First-principles data

At the DFT (r2SCAN) level, Ba2Pt10Ag2Hg5 [C2] shows a volume of 19.6 Å³/atom.
According to DFT (r2SCAN), VCoNi2 [Cmcm, #63] (non-spin-polarized) has a density of 8.80 g/cm³, a cohesive energy of 4.81 eV/atom and a states at Fermi level of 0.37 per eV per atom.